Calculated properties

NbWS4, 2D sheet | GGA-PBE | vacuum work function 5.95 eV
Ag, (0001) surface slab, film thickness ~14 Å | GGA-PBE | vacuum work function 4.42 eV
GaAl4, (001) film, about 12 Å thick ({311} on the underlying cubic axes), with In for the outermost Al | GGA-PBEsol | vacuum work function 3.95 eV
Cu(110) surface, 3.8 Å slab | AM05 | vacuum work function 4.43 eV [lab value: work function 4.48 eV (fcc, single crystal, (110) face, photoemission)]
PtCu2(110) surface [Immm], 10.9 Å slab | RPBE | vacuum work function 4.94 eV
Ti [P6/mmm], (11-20) surface, 6.8 Å film | PW91 | vacuum work function 3.75 eV [lab value: Ti (P63/mmc): work function 4.14 eV (mean of literature values, contact potential)]
C14 TaCr2(10-10) surface, 12.6 Å slab | GGA-PBEsol (remark: doubtful) | vacuum work function 4.38 eV
Ti2ZrCN2(110) surface [I4mm], 4.4 Å slab | r2SCAN meta-GGA | vacuum work function 2.61 eV